Calculated properties

* barium gold tin antimonide (BaAu2SnSb) in I-4m2: r2SCAN+D3(BJ)-ATM formation enthalpy -0.60 eV/atom
* Rb2CdZn2S4 in C2/m: PBEsol (remark: without LO-TO splitting) highest Γ-point phonon frequency 306 cm-1
* Sc-Pd-Ag compound Sc3PdAg2 in P4/mmm, (101) facet, 9.5 Å thick layer: HISS (remark: doubtful: it includes the strain energy of another functional's geometry) γ_surf 1.43 J/m^2
* Y3Au2Ga in P4/mmm, (110) surface, 10.0 Å film: HISS calculated energy band gap 0.00 eV
* magnesium vanadium bromide (Mg2VBr6) in C2/m, freestanding sheet, layer count 1: TASK electron affinity 3.12 eV
* Ti2CSi MAX phase, Ga on the Si site (Ga_Si), 1/8 substitution: PBEsol substitution energy E_sub 0.25 eV
* Ca-Pd-Zn compound CaPd4Zn2 in I4/mmm: optB88-vdW density of states N(E) averaged over approximately E_F ± 0.4 eV 0.388 states/eV per atom
* Ti-Ta-Co-Al compound Ti3TaCoAl5 in P4mm, neutral Ta vacancy (V_Ta), 40-site supercell: AM05 density of states N(E) averaged over approximately E_F ± 0.4 eV 0.742 states/eV per atom, maximum local spin moment 0.004 μB
* strontium platinum copper silicide (SrPt2CuSi2) in P-3m1: HSEsol density of states N(E) averaged over approximately E_F ± 0.2 eV 0.274 states/eV per atom
* cubic Mg3N2, Ni on the Mg site (Ni_Mg), 1/24 substitution: PET-OMat-S (machine-learned potential) substitution energy E_sub 2.92 eV
* NbW3Mo2 in Imma, (110) surface, 6.1 Å film: HISS density of states N(E) averaged over approximately E_F ± 0.2 eV 0.616 states/eV per atom
* Co-Pt-Cu compound CoPt2Cu in R-3m, (10-10) facet, 7.8 Å thick layer: r2SCAN density of states N(E) averaged over approximately E_F ± 0.2 eV 0.727 states/eV per atom, spin polarisation in the vicinity of the Fermi level -49.82 %, maximum local spin moment 2.269 μB
* InGa5TeSe5, neutral In-on-Ga antisite (In_Ga) (site 1 of 5) in a sheet, vs. pure elements, 36 atoms/cell: PBEsol E_f 0.31 eV
* SrRhGe2Si in I4mm, neutral Si-on-Ge antisite (Si_Ge), 25-site supercell: r2SCAN density of states N(E) averaged over approximately E_F ± 0.4 eV 0.359 states/eV per atom
* Ti-Nb-Mo-Ru compound TiNbMo4Ru2 in R-3m, (11-20) facet, 6.6 Å thick layer: HSE06 WF 4.61 eV
* niobium iridium palladium silicide (Nb4IrPd3Si4) in Pm, neutral Pd-on-Nb antisite (Pd_Nb) (site 2 of 4), vs. pure elements, 24 atoms/cell: HSE06 (remark: doubtful: it includes the strain energy of another functional's geometry) E_f 0.86 eV
* (010)-oriented LiSeAsS surface in Cm, 13.2 Å thick layer: r2SCAN VBM depth below vacuum 5.42 eV
* calcium indium oxide (Ca4In2O) in I4_1/amd, (001) facet, 13.7 Å thick layer: BEEF-vdW (remark: doubtful: it includes the strain energy of another functional's geometry) γ_surf 0.68 J/m^2
* V-Ru-Ir compound V2Ru3Ir3 in P-6m2, neutral Ru vacancy (Vac_Ru), vs. pure elements, 24 atoms/cell: PET-OMAD-S (machine-learned potential) E_f 2.47 eV
* (11-20)-oriented α-Fe2O3 surface in R-3c, 4.7 Å thick layer: PET-OMat-S (machine-learned potential) γ_surf 1.17 J/m^2 [measured: Fe2O3 (R-3c): mean surface energy = 1.357 J/m²]
* NbS2Br2 in C2/m, freestanding sheet, layer count 1: rVV10 electron affinity 4.21 eV
* In3P2As in P-4m2, Ga substituting for In (site 2 of 3), 1 in 24: PBEsol substitution energy E_sub -0.20 eV
* Zr2Ti3N5 in Immm: r2SCAN+SOC density of states N(E) averaged over approximately E_F ± 0.2 eV 0.421 states/eV per atom
* Cr-Mn compound Cr5Mn, slab model of the (100) surface, t_film ≈ 13 Å, surface ∥ parent {100}_cubic, outermost Cr → Fe: r2SCAN (remark: doubtful) WF 3.91 eV
* ilmenite-type MgGeO3 in R-3, Sn on the Mg site (Sn_Mg), 1/8 substitution: LAK (remark: doubtful: it includes the strain energy of another functional's geometry) substitution energy E_sub 6.74 eV
* calcium tantalum iridium silicide (Ca2TaIr4Si3) in P-4m2, neutral Si vacancy (V_Si) (4-fold site), vs. pure elements, 30 atoms/cell: PBEsol E_f 3.06 eV
* Ca-Ru-Ga compound CaRuGa2 in Pnma, (100) facet, 3.7 Å thick layer: r2SCAN+SOC calculated energy band gap 0.00 eV
* Y-Sc-Zn compound Y2ScZn in P4mm, (110) facet, 7.3 Å thick layer: r2SCAN+SOC calculated energy band gap 0.00 eV
* Rh2Co2Hg2AlGa in P-4m2: r2SCAN net magnetization 0.36 μB/atom
* LiGaSi2O6 clinopyroxene in C2/c, Bi on the Si site (Bi_Si), 1/8 substitution: AM05 net spin magnetic moment per cell 1 μB, maximum local spin moment 0.216 μB
* Si2CN4 in Aea2: r2SCAN calculated largest gap near E_F 4.933 eV, calculated highest occupied to lowest unoccupied eigenvalue gap 4.933 eV
* In3Ga2As2Sb3 in R3m: r2SCAN formation enthalpy -0.28 eV/atom